Calculated properties

LDA run on Sn2BiTaO6 in R-3 finished: theoretical band gap = 1.84 eV